According to DFT (PBEsol), KMoO3 [Pm-3m] (compare: mixture) has a volume in PBEsol of 11.91 Å³ per atom, a formation energy in PBEsol of -2.134 eV per atom and a largest moment on an atom in PBEsol of 0.00 μB.

At the DFT (PBEsol) level, monoclinic Ba₈Fe₇GaO₂₈Si₄ [P2, no. 3] (compare: mixture) shows a volume in PBEsol of 15.40 Å³ per atom, a formation energy in PBEsol of -2.359 eV per atom and a largest moment on an atom in PBEsol of 3.26 μB.

At the DFT (PBEsol) level, orthorhombic B₆LiSi₇ [Cmce, no. 64] (compare: mixture) shows a volume in PBEsol of 13.65 Å³ per atom and a formation energy in PBEsol of -0.069 eV per atom.

According to DFT (PBEsol), cubic MoO₃Pb (compare: mixture) has a volume in PBEsol of 12.55 Å³ per atom, a formation energy in PBEsol of -1.607 eV per atom and a largest moment on an atom in PBEsol of 0.00 μB.

According to DFT (PBEsol), LaNiC [P42/mmc] (compare: mixture) has a volume in PBEsol of 16.79 Å³ per atom and a formation energy in PBEsol of -0.268 eV per atom.

At the DFT (PBEsol) level, LiMg3Ti2B12 [P6mm] (compare: mixture) shows a volume in PBEsol of 9.02 Å³ per atom and a formation energy in PBEsol of -0.430 eV per atom.